{"compound": "MgTa2H4", "space_group": "C2/m, No. 12", "method": "DFT-r2SCAN", "average volume per atom [Å³/atom]": 9.3}
{"compound": "CsLaTiO4", "space_group": "P4/nmm", "method": "DFT-HSE06", "average volume per atom [Å³/atom]": 16.7}
{"compound": "BaH3BO4", "space_group": "R3, No. 146", "method": "r2SCAN+rVV10", "average volume per atom [Å³/atom]": 10.2}
{"compound": "ZnTh2HfP2N8", "space_group": "C2, No. 5", "method": "DFT-PBEsol", "average volume per atom [Å³/atom]": 12.5}
{"compound": "Hf2FeP2", "space_group": "P63/mmc, No. 194", "system": "non-spin-polarized", "method": "DFT-r2SCAN", "average volume per atom [Å³/atom]": 15.4}
{"compound": "K2MnPoO6", "space_group": "Fm-3m, No. 225", "method": "PBE+U", "average volume per atom [Å³/atom]": 13.6}
{"compound": "La2MnInO6", "space_group": "P21/c, No. 14", "method": "r2SCAN+U+rVV10", "average volume per atom [Å³/atom]": 13.2}
{"compound": "Nb2N3", "space_group": "Pnma, No. 62", "method": "DFT-r2SCAN", "average volume per atom [Å³/atom]": 10.0}
{"compound": "Y2RuGa6", "space_group": "Fm-3m, No. 225", "method": "rev-vdW-DF2", "average volume per atom [Å³/atom]": 18.5}
{"compound": "BeTe2", "space_group": "P-421m, No. 113", "method": "rev-vdW-DF2", "average volume per atom [Å³/atom]": 27.9}
{"compound": "CuAu-ordered GaAlAs2", "method": "DFT-r2SCAN", "average volume per atom [Å³/atom]": 22.8}
{"compound": "FeNbO3", "space_group": "Pnma, No. 62", "method": "r2SCAN+U", "average volume per atom [Å³/atom]": 11.1}